Computed values

[PBEsol] rhombohedral yttrium platinum bismuthide (YPtBi) (#160), O_i^0, under -1.5% of biaxial strain in the (111) plane, 24-atom cell: maximum displacement of a host atom from its unrelaxed position = 0.478 Å
[r²SCAN] fergusonite yttrium niobate, V_O^0 (3-fold site), 24-atom cell: maximum displacement of a host atom from its unrelaxed position = 0.222 Å
[r²SCAN] tetragonal TlCu2Te2 (#139), Cu_i^0, 25-atom cell: maximum displacement of a host atom from its unrelaxed position = 0.402 Å
[PBE] MgZn2S2Se (P3m1), neutral Mg interstitial, under +1.5% of biaxial strain in the (0001) plane (on the ordered crystal's own axes), 24-atom cell: maximum displacement of a host atom from its unrelaxed position = 2.504 Å
[PBEsol] In4GaSb5 (R3m), neutral Sb interstitial, 30-atom cell: maximum displacement of a host atom from its unrelaxed position = 1.556 Å
[r2SCAN+D3(BJ)] monoclinic ZrHfS4 (#10), S_i^0, 24-atom cell: maximum displacement of a host atom from its unrelaxed position = 1.092 Å
[r²SCAN] fluorite-type lutetium dihydride (#225), Lu_i^0, 24-atom cell: maximum displacement of a host atom from its unrelaxed position = 0.231 Å
[PBEsol] trigonal AlIn5Pt3 (#156), V_In^0 (site 2 of 5), 36-atom cell: maximum displacement of a host atom from its unrelaxed position = 0.181 Å
[PBEsol] chalcopyrite magnesium silicon nitride, V_N^0, 32-atom cell: maximum displacement of a host atom from its unrelaxed position = 0.136 Å
[PBEsol] rock salt sodium fluoride, Na_i^0, 32-atom cell: maximum displacement of a host atom from its unrelaxed position = 0.442 Å
[PBE] rhombohedral Zn3CS (#155), C_i^0, 30-atom cell: maximum displacement of a host atom from its unrelaxed position = 1.571 Å
[PBEsol] MoPt2Si3 (Pmc21), neutral Si interstitial, 24-atom cell: maximum displacement of a host atom from its unrelaxed position = 1.822 Å
[PBE+D3(BJ)] monoclinic BiSb3SeTe5 (#8), H_i^0, 30-atom cell: maximum displacement of a host atom from its unrelaxed position = 0.282 Å
[PBEsol] wurtzite cadmium telluride, O_i^0, 36-atom cell: maximum displacement of a host atom from its unrelaxed position = 0.999 Å
[PBEsol] trigonal magnesium germanium nitride (MgGeN2) (#156), V_N^0 (next to 1 Ge), 36-atom cell: maximum displacement of a host atom from its unrelaxed position = 0.112 Å
[PBE] hexagonal SnGe3 (#186), Sn_i^0, 32-atom cell: maximum displacement of a host atom from its unrelaxed position = 2.577 Å
[PBEsol] spinel cadmium chromium selenide, Se_i^0, 28-atom cell: maximum displacement of a host atom from its unrelaxed position = 1.276 Å
[r²SCAN] Hf2ZrSnO8 (Fmm2), neutral Sn interstitial, 24-atom cell: maximum displacement of a host atom from its unrelaxed position = 0.700 Å
[PBEsol] GeSi3O8 (C2), neutral F interstitial, 24-atom cell: maximum displacement of a host atom from its unrelaxed position = 0.621 Å
[PBE] trigonal Ga4CaBaP4 (#164), F_i^0, 30-atom cell: maximum displacement of a host atom from its unrelaxed position = 0.230 Å
[r²SCAN] rhombohedral AuPd (#166), H_i^0, 32-atom cell: maximum displacement of a host atom from its unrelaxed position = 0.072 Å
[PBE] cubic Co2Ta4N (#227), H_i^0, 28-atom cell: maximum displacement of a host atom from its unrelaxed position = 0.085 Å
[PBE] rhombohedral SiGe (#166), H_i^0, 52-atom cell: maximum displacement of a host atom from its unrelaxed position = 0.450 Å
[LDA] tetragonal Al2GaInN4 (#111), N_i^0, 32-atom cell: maximum displacement of a host atom from its unrelaxed position = 0.654 Å
[PBEsol] NaCl-type yttrium bismuthide, H_i^0, 32-atom cell: maximum displacement of a host atom from its unrelaxed position = 0.271 Å
[rev-vdW-DF2] trigonal Ge2SbAlTe5 (#156), F_i^0, 36-atom cell: maximum displacement of a host atom from its unrelaxed position = 0.890 Å
[r²SCAN] tetragonal Zn4RbAs3 (#123), As_i^0, 32-atom cell: maximum displacement of a host atom from its unrelaxed position = 1.102 Å
[PBEsol] monoclinic GeSi2N4 (#9), Li_i^0, 28-atom cell: maximum displacement of a host atom from its unrelaxed position = 0.226 Å
[PBE] cubic InAl3N4 (#215), O_i^0, 32-atom cell: maximum displacement of a host atom from its unrelaxed position = 0.671 Å
[rev-vdW-DF2] hexagonal TaMoS4 (#187), Cu_i^0, 24-atom cell: maximum displacement of a host atom from its unrelaxed position = 0.176 Å
[PBEsol] monoclinic AlGaIn2N4 (#6), Al_i^0, 32-atom cell: maximum displacement of a host atom from its unrelaxed position = 0.973 Å
[r²SCAN] tetragonal Zr4HfN5 (#87), N_i^0, 30-atom cell: maximum displacement of a host atom from its unrelaxed position = 0.287 Å